* gaseous HfF4(C2H4)⁻, doublet, anion of: (ethylene)tetrafluorohafnium: ωB97X-D3(BJ) Hirshfeld spin population on the ethylene ligand 0.74